Calculated properties

Within r2SCAN+rVV10, a neutral S atom on C's site in H-covered 4H-SiC(000-1) (0.98 nm² cell) is found to have a mean length of the S atom's bonds to the host (in the fifth atomic layer) of 2.25 Å.